quartz (SiO2) (P3_221, No. 154), Fe_Si center, charge +1, spin 3/2, about C2 symmetry, nucleus: O with 2 Si at 1.60 to 1.63 Å, 4.22 Å from the atom with the most spin, mean of 2 alike, the lower in isotropic coupling's size of 2 such by HSE => isotropic hyperfine interaction with the oxygen-17 nucleus -0.65 MHz, uniaxial hyperfine constant b of the oxygen-17 nucleus (A∥ = a + 2b) -0.50 MHz, ¹⁷O quadrupole coupling constant -5.31 MHz, asymmetry parameter η 0.28, site spin magnetisation (Voronoi-cell integration) 0.004 electrons, spin-up minus spin-down p occupation in the atom's PAW sphere 0.004 electrons